Relaxed structures from a DFT study of H2 adsorbed on Si-terminated IrSi(011) (axes b < a < c) precovered with 7.6 Si per nm²

They can include metastable forms and reference structures, such as a clean host or a free molecule. Learned potentials proposed many of the starting structures, and made any amorphous part.

A slab (H2Ir48Si60), relaxed in rev-vdW-DF2 with the first 48 atoms held:
110
Lattice="13.176 0 0 -5.5698 11.9409 0 0 0 25" pbc="T T F"
Si 6.923 2.416 6
Si -0.296 2.818 6
Si 2.237 5.401 6
Si 8.194 5.803 6
Si -2.449 8.386 6
Si 3.507 8.788 6
Si 6.04 11.371 6
Si -1.179 11.774 6
Ir 0.398 0.6 6.788
Ir 4.62 2.107 6.788
Ir 8.888 3.585 6.788
Ir -0.066 5.092 6.788
Ir 4.201 6.571 6.788
Ir 8.423 8.078 6.788
Ir -0.485 9.556 6.788
Ir 3.737 11.063 6.788
Ir 6.696 0.194 7.05
Ir 10.963 1.672 7.05
Ir 2.009 3.179 7.05
Ir 6.277 4.657 7.05
Ir -2.677 6.164 7.05
Ir 1.59 7.643 7.05
Ir 5.812 9.15 7.05
Ir -3.096 10.628 7.05
Si 2.703 0.961 7.837
Si 8.66 1.364 7.837
Si 11.193 3.947 7.837
Si 3.973 4.349 7.837
Si 6.506 6.932 7.837
Si -0.713 7.334 7.837
Si 1.82 9.917 7.837
Si 7.777 10.319 7.837
Si 12.434 0.724 8.916
Si 5.215 1.126 8.916
Si 7.747 3.709 8.916
Si 0.528 4.111 8.916
Si 3.061 6.694 8.916
Si 9.018 7.096 8.916
Si -1.625 9.68 8.916
Si 4.331 10.082 8.916
Ir 10.131 0.415 9.704
Ir 1.222 1.894 9.704
Ir 5.444 3.401 9.704
Ir 9.712 4.879 9.704
Ir 0.758 6.386 9.704
Ir 5.025 7.864 9.704
Ir -3.929 9.371 9.704
Ir 0.339 10.849 9.704
Ir 7.534 1.518 9.954
Ir -1.381 2.981 10.028
Ir 2.847 4.503 9.954
Ir 7.109 5.967 10.029
Ir -1.839 7.488 9.954
Ir 2.422 8.952 10.028
Ir 6.65 10.473 9.954
Ir -2.264 11.937 10.028
Si 3.522 2.297 10.723
Si 9.515 2.64 10.728
Si -1.164 5.282 10.724
Si 4.829 5.625 10.726
Si 7.325 8.267 10.725
Si 0.141 8.611 10.729
Si 2.638 11.252 10.725
Si -4.545 11.596 10.727
Si 0.056 1.994 11.809
Si 6.027 2.489 11.83
Si 8.546 4.979 11.809
Si 1.339 5.474 11.831
Si 3.86 7.965 11.809
Si -3.344 8.46 11.831
Si -0.827 10.95 11.809
Si 5.143 11.445 11.831
Ir 6.741 0.23 12.542
Ir 2.054 3.214 12.539
Ir -2.631 6.199 12.539
Ir 5.858 9.184 12.542
Ir 8.31 2.73 12.825
Ir 3.623 5.713 12.822
Ir -1.062 8.702 12.831
Ir 7.425 11.685 12.823
Ir 4.085 1.216 12.867
Ir 10.965 1.701 12.886
Ir -0.6 4.201 12.869
Ir 6.279 4.686 12.885
Ir 7.89 7.185 12.868
Ir 1.594 7.671 12.883
Ir 3.204 10.172 12.87
Ir -3.094 10.657 12.883
Si 1.773 1.002 13.591
Si 10.263 3.988 13.591
Si 5.577 6.971 13.59
Si 0.891 9.958 13.589
Si 9.089 0.455 13.735
Si 4.402 3.439 13.732
Si -0.282 6.425 13.735
Si 8.206 9.41 13.732
Si 5.395 0.154 14.634
Si 0.714 3.136 14.635
Si 9.204 6.123 14.635
Si 4.516 9.108 14.637
Si 12.193 0.991 14.827
Si 7.504 3.977 14.827
Si 2.823 6.958 14.822
Si -1.871 9.956 14.828
Si 7.425 1.443 14.982
Si 2.742 4.427 14.982
Si -1.945 7.417 14.979
Si 6.546 10.398 14.983
H 1.351 8.842 16.913
H 1.024 9.521 16.9

A slab (H2Ir48Si60), relaxed in rev-vdW-DF2 with the first 48 atoms held:
110
Lattice="13.176 0 0 -5.5698 11.9409 0 0 0 25" pbc="T T F"
Si 6.923 2.416 6
Si -0.296 2.818 6
Si 2.237 5.401 6
Si 8.194 5.803 6
Si -2.449 8.386 6
Si 3.507 8.788 6
Si 6.04 11.371 6
Si -1.179 11.774 6
Ir 0.398 0.6 6.788
Ir 4.62 2.107 6.788
Ir 8.888 3.585 6.788
Ir -0.066 5.092 6.788
Ir 4.201 6.571 6.788
Ir 8.423 8.078 6.788
Ir -0.485 9.556 6.788
Ir 3.737 11.063 6.788
Ir 6.696 0.194 7.05
Ir 10.963 1.672 7.05
Ir 2.009 3.179 7.05
Ir 6.277 4.657 7.05
Ir -2.677 6.164 7.05
Ir 1.59 7.643 7.05
Ir 5.812 9.15 7.05
Ir -3.096 10.628 7.05
Si 2.703 0.961 7.837
Si 8.66 1.364 7.837
Si 11.193 3.947 7.837
Si 3.973 4.349 7.837
Si 6.506 6.932 7.837
Si -0.713 7.334 7.837
Si 1.82 9.917 7.837
Si 7.777 10.319 7.837
Si 12.434 0.724 8.916
Si 5.215 1.126 8.916
Si 7.747 3.709 8.916
Si 0.528 4.111 8.916
Si 3.061 6.694 8.916
Si 9.018 7.096 8.916
Si -1.625 9.68 8.916
Si 4.331 10.082 8.916
Ir 10.131 0.415 9.704
Ir 1.222 1.894 9.704
Ir 5.444 3.401 9.704
Ir 9.712 4.879 9.704
Ir 0.758 6.386 9.704
Ir 5.025 7.864 9.704
Ir -3.929 9.371 9.704
Ir 0.339 10.849 9.704
Ir 7.534 1.518 9.954
Ir -1.381 2.982 10.029
Ir 2.847 4.503 9.953
Ir 7.108 5.966 10.028
Ir -1.84 7.488 9.954
Ir 2.422 8.952 10.028
Ir 6.65 10.473 9.954
Ir -2.264 11.937 10.028
Si 3.522 2.296 10.724
Si 9.515 2.64 10.725
Si -1.165 5.282 10.725
Si 4.827 5.625 10.729
Si 7.325 8.267 10.725
Si 0.142 8.611 10.726
Si 2.638 11.252 10.723
Si -4.545 11.595 10.727
Si 0.056 1.993 11.809
Si 6.026 2.489 11.83
Si 8.546 4.979 11.808
Si 1.342 5.474 11.831
Si 3.86 7.965 11.809
Si -3.347 8.459 11.831
Si -0.828 10.949 11.809
Si 5.143 11.445 11.83
Ir 6.74 0.228 12.539
Ir 2.055 3.214 12.538
Ir -2.632 6.198 12.541
Ir 5.858 9.185 12.541
Ir 8.309 2.728 12.821
Ir 3.625 5.716 12.832
Ir -1.065 8.699 12.823
Ir 7.426 11.686 12.825
Ir 4.086 1.215 12.869
Ir 10.966 1.7 12.885
Ir -0.6 4.199 12.868
Ir 6.28 4.686 12.883
Ir 7.89 7.186 12.87
Ir 1.592 7.671 12.882
Ir 3.202 10.171 12.867
Ir -3.094 10.656 12.886
Si 1.774 1.002 13.591
Si 10.263 3.986 13.59
Si 5.578 6.973 13.589
Si 0.889 9.957 13.591
Si 9.088 0.453 13.732
Si 4.404 3.439 13.735
Si -0.284 6.424 13.732
Si 8.205 9.41 13.735
Si 5.4 0.151 14.635
Si 0.714 3.136 14.634
Si 9.203 6.122 14.637
Si 4.511 9.109 14.633
Si 12.19 0.991 14.827
Si 7.511 3.972 14.821
Si 2.814 6.971 14.829
Si -1.867 9.946 14.826
Si 7.428 1.441 14.982
Si 2.74 4.431 14.978
Si -1.944 7.412 14.983
Si 6.542 10.398 14.982
H 6.006 5.806 16.874
H 5.637 6.464 16.9

A slab (H2Ir48Si60), relaxed in rev-vdW-DF2 with the first 48 atoms held:
110
Lattice="13.176 0 0 -5.5698 11.9409 0 0 0 25" pbc="T T F"
Si 6.923 2.416 6
Si -0.296 2.818 6
Si 2.237 5.401 6
Si 8.194 5.803 6
Si -2.449 8.386 6
Si 3.507 8.788 6
Si 6.04 11.371 6
Si -1.179 11.774 6
Ir 0.398 0.6 6.788
Ir 4.62 2.107 6.788
Ir 8.888 3.585 6.788
Ir -0.066 5.092 6.788
Ir 4.201 6.571 6.788
Ir 8.423 8.078 6.788
Ir -0.485 9.556 6.788
Ir 3.737 11.063 6.788
Ir 6.696 0.194 7.05
Ir 10.963 1.672 7.05
Ir 2.009 3.179 7.05
Ir 6.277 4.657 7.05
Ir -2.677 6.164 7.05
Ir 1.59 7.643 7.05
Ir 5.812 9.15 7.05
Ir -3.096 10.628 7.05
Si 2.703 0.961 7.837
Si 8.66 1.364 7.837
Si 11.193 3.947 7.837
Si 3.973 4.349 7.837
Si 6.506 6.932 7.837
Si -0.713 7.334 7.837
Si 1.82 9.917 7.837
Si 7.777 10.319 7.837
Si 12.434 0.724 8.916
Si 5.215 1.126 8.916
Si 7.747 3.709 8.916
Si 0.528 4.111 8.916
Si 3.061 6.694 8.916
Si 9.018 7.096 8.916
Si -1.625 9.68 8.916
Si 4.331 10.082 8.916
Ir 10.131 0.415 9.704
Ir 1.222 1.894 9.704
Ir 5.444 3.401 9.704
Ir 9.712 4.879 9.704
Ir 0.758 6.386 9.704
Ir 5.025 7.864 9.704
Ir -3.929 9.371 9.704
Ir 0.339 10.849 9.704
Ir 7.534 1.518 9.954
Ir -1.382 2.981 10.028
Ir 2.847 4.503 9.954
Ir 7.109 5.967 10.028
Ir -1.839 7.488 9.954
Ir 2.422 8.952 10.029
Ir 6.65 10.473 9.954
Ir -2.264 11.937 10.029
Si 3.522 2.297 10.725
Si 9.514 2.64 10.729
Si -1.165 5.281 10.725
Si 4.828 5.625 10.727
Si 7.325 8.267 10.723
Si 0.142 8.61 10.727
Si 2.639 11.252 10.724
Si -4.544 11.596 10.725
Si 0.057 1.994 11.809
Si 6.029 2.489 11.831
Si 8.546 4.98 11.81
Si 1.339 5.474 11.831
Si 3.859 7.964 11.809
Si -3.346 8.46 11.83
Si -0.827 10.949 11.809
Si 5.143 11.445 11.831
Ir 6.742 0.229 12.539
Ir 2.054 3.214 12.542
Ir -2.632 6.2 12.542
Ir 5.857 9.184 12.539
Ir 8.312 2.731 12.832
Ir 3.622 5.714 12.824
Ir -1.063 8.701 12.825
Ir 7.426 11.683 12.821
Ir 4.087 1.215 12.868
Ir 10.967 1.701 12.884
Ir -0.6 4.201 12.87
Ir 6.279 4.686 12.884
Ir 7.889 7.186 12.867
Ir 1.593 7.671 12.886
Ir 3.203 10.171 12.869
Ir -3.093 10.656 12.884
Si 1.774 1.001 13.59
Si 10.265 3.988 13.59
Si 5.576 6.972 13.591
Si 0.89 9.958 13.591
Si 9.091 0.454 13.735
Si 4.403 3.439 13.732
Si -0.284 6.425 13.735
Si 8.205 9.41 13.732
Si 5.401 0.152 14.634
Si 0.713 3.137 14.637
Si 9.198 6.125 14.634
Si 4.517 9.107 14.635
Si 12.197 0.987 14.822
Si 7.502 3.986 14.829
Si 2.821 6.962 14.827
Si -1.869 9.947 14.827
Si 7.427 1.446 14.979
Si 2.743 4.428 14.983
Si -1.947 7.413 14.982
Si 6.545 10.397 14.983
H 10.707 2.807 16.895
H 10.352 3.471 16.92

A slab (H2Ir48Si60), relaxed in rev-vdW-DF2 with the first 48 atoms held:
110
Lattice="13.176 0 0 -5.5698 11.9409 0 0 0 25" pbc="T T F"
Si 6.923 2.416 6
Si -0.296 2.818 6
Si 2.237 5.401 6
Si 8.194 5.803 6
Si -2.449 8.386 6
Si 3.507 8.788 6
Si 6.04 11.371 6
Si -1.179 11.774 6
Ir 0.398 0.6 6.788
Ir 4.62 2.107 6.788
Ir 8.888 3.585 6.788
Ir -0.066 5.092 6.788
Ir 4.201 6.571 6.788
Ir 8.423 8.078 6.788
Ir -0.485 9.556 6.788
Ir 3.737 11.063 6.788
Ir 6.696 0.194 7.05
Ir 10.963 1.672 7.05
Ir 2.009 3.179 7.05
Ir 6.277 4.657 7.05
Ir -2.677 6.164 7.05
Ir 1.59 7.643 7.05
Ir 5.812 9.15 7.05
Ir -3.096 10.628 7.05
Si 2.703 0.961 7.837
Si 8.66 1.364 7.837
Si 11.193 3.947 7.837
Si 3.973 4.349 7.837
Si 6.506 6.932 7.837
Si -0.713 7.334 7.837
Si 1.82 9.917 7.837
Si 7.777 10.319 7.837
Si 12.434 0.724 8.916
Si 5.215 1.126 8.916
Si 7.747 3.709 8.916
Si 0.528 4.111 8.916
Si 3.061 6.694 8.916
Si 9.018 7.096 8.916
Si -1.625 9.68 8.916
Si 4.331 10.082 8.916
Ir 10.131 0.415 9.704
Ir 1.222 1.894 9.704
Ir 5.444 3.401 9.704
Ir 9.712 4.879 9.704
Ir 0.758 6.386 9.704
Ir 5.025 7.864 9.704
Ir -3.929 9.371 9.704
Ir 0.339 10.849 9.704
Ir 7.534 1.518 9.954
Ir -1.381 2.981 10.029
Ir 2.847 4.503 9.954
Ir 7.109 5.967 10.029
Ir -1.839 7.488 9.954
Ir 2.422 8.952 10.028
Ir 6.65 10.473 9.954
Ir -2.264 11.937 10.028
Si 3.522 2.297 10.723
Si 9.515 2.64 10.727
Si -1.164 5.282 10.724
Si 4.829 5.625 10.726
Si 7.325 8.267 10.725
Si 0.141 8.611 10.729
Si 2.638 11.252 10.725
Si -4.545 11.596 10.727
Si 0.056 1.994 11.809
Si 6.027 2.489 11.83
Si 8.546 4.979 11.809
Si 1.339 5.474 11.831
Si 3.86 7.965 11.809
Si -3.345 8.46 11.831
Si -0.827 10.95 11.809
Si 5.143 11.445 11.831
Ir 6.741 0.23 12.542
Ir 2.054 3.214 12.539
Ir -2.631 6.199 12.539
Ir 5.858 9.184 12.542
Ir 8.31 2.73 12.825
Ir 3.623 5.713 12.822
Ir -1.062 8.701 12.83
Ir 7.425 11.685 12.823
Ir 4.085 1.216 12.867
Ir 10.965 1.701 12.886
Ir -0.6 4.201 12.869
Ir 6.279 4.686 12.885
Ir 7.89 7.185 12.868
Ir 1.594 7.671 12.883
Ir 3.204 10.172 12.87
Ir -3.094 10.657 12.883
Si 1.773 1.002 13.591
Si 10.263 3.988 13.591
Si 5.577 6.971 13.59
Si 0.892 9.958 13.589
Si 9.089 0.455 13.735
Si 4.402 3.439 13.732
Si -0.282 6.425 13.735
Si 8.206 9.41 13.732
Si 5.395 0.154 14.634
Si 0.714 3.136 14.635
Si 9.205 6.123 14.635
Si 4.516 9.108 14.637
Si 12.193 0.991 14.827
Si 7.505 3.977 14.827
Si 2.823 6.958 14.822
Si -1.869 9.955 14.828
Si 7.426 1.443 14.982
Si 2.742 4.427 14.982
Si -1.944 7.417 14.98
Si 6.546 10.398 14.983
H 1.428 8.881 16.922
H 1.105 9.563 16.91

A slab (H2Ir48Si60), relaxed in rev-vdW-DF2 with the first 48 atoms held:
110
Lattice="13.176 0 0 -5.5698 11.9409 0 0 0 25" pbc="T T F"
Si 6.923 2.416 6
Si -0.296 2.818 6
Si 2.237 5.401 6
Si 8.194 5.803 6
Si -2.449 8.386 6
Si 3.507 8.788 6
Si 6.04 11.371 6
Si -1.179 11.774 6
Ir 0.398 0.6 6.788
Ir 4.62 2.107 6.788
Ir 8.888 3.585 6.788
Ir -0.066 5.092 6.788
Ir 4.201 6.571 6.788
Ir 8.423 8.078 6.788
Ir -0.485 9.556 6.788
Ir 3.737 11.063 6.788
Ir 6.696 0.194 7.05
Ir 10.963 1.672 7.05
Ir 2.009 3.179 7.05
Ir 6.277 4.657 7.05
Ir -2.677 6.164 7.05
Ir 1.59 7.643 7.05
Ir 5.812 9.15 7.05
Ir -3.096 10.628 7.05
Si 2.703 0.961 7.837
Si 8.66 1.364 7.837
Si 11.193 3.947 7.837
Si 3.973 4.349 7.837
Si 6.506 6.932 7.837
Si -0.713 7.334 7.837
Si 1.82 9.917 7.837
Si 7.777 10.319 7.837
Si 12.434 0.724 8.916
Si 5.215 1.126 8.916
Si 7.747 3.709 8.916
Si 0.528 4.111 8.916
Si 3.061 6.694 8.916
Si 9.018 7.096 8.916
Si -1.625 9.68 8.916
Si 4.331 10.082 8.916
Ir 10.131 0.415 9.704
Ir 1.222 1.894 9.704
Ir 5.444 3.401 9.704
Ir 9.712 4.879 9.704
Ir 0.758 6.386 9.704
Ir 5.025 7.864 9.704
Ir -3.929 9.371 9.704
Ir 0.339 10.849 9.704
Ir 7.534 1.518 9.954
Ir -1.381 2.982 10.029
Ir 2.847 4.503 9.953
Ir 7.108 5.966 10.028
Ir -1.84 7.488 9.954
Ir 2.422 8.952 10.028
Ir 6.65 10.473 9.954
Ir -2.264 11.937 10.028
Si 3.522 2.296 10.724
Si 9.515 2.64 10.725
Si -1.165 5.282 10.725
Si 4.827 5.625 10.729
Si 7.325 8.267 10.725
Si 0.142 8.611 10.726
Si 2.638 11.252 10.723
Si -4.545 11.595 10.727
Si 0.057 1.993 11.809
Si 6.026 2.489 11.83
Si 8.546 4.979 11.809
Si 1.342 5.474 11.831
Si 3.86 7.965 11.809
Si -3.347 8.459 11.831
Si -0.828 10.949 11.809
Si 5.144 11.444 11.83
Ir 6.74 0.228 12.539
Ir 2.055 3.214 12.539
Ir -2.632 6.199 12.542
Ir 5.858 9.185 12.542
Ir 8.309 2.728 12.821
Ir 3.625 5.716 12.831
Ir -1.064 8.699 12.823
Ir 7.426 11.686 12.825
Ir 4.087 1.216 12.869
Ir 10.966 1.7 12.884
Ir -0.6 4.2 12.868
Ir 6.28 4.686 12.883
Ir 7.89 7.186 12.87
Ir 1.592 7.671 12.882
Ir 3.202 10.171 12.867
Ir -3.094 10.656 12.886
Si 1.774 1.002 13.591
Si 10.263 3.986 13.59
Si 5.578 6.972 13.589
Si 0.889 9.957 13.591
Si 9.089 0.454 13.731
Si 4.405 3.439 13.735
Si -0.283 6.424 13.732
Si 8.205 9.41 13.735
Si 5.401 0.151 14.635
Si 0.715 3.137 14.635
Si 9.202 6.122 14.637
Si 4.512 9.109 14.634
Si 12.191 0.992 14.827
Si 7.51 3.973 14.822
Si 2.815 6.97 14.828
Si -1.867 9.946 14.827
Si 7.429 1.442 14.982
Si 2.741 4.431 14.979
Si -1.944 7.412 14.982
Si 6.542 10.398 14.982
H 6.047 5.852 16.904
H 5.723 6.533 16.905
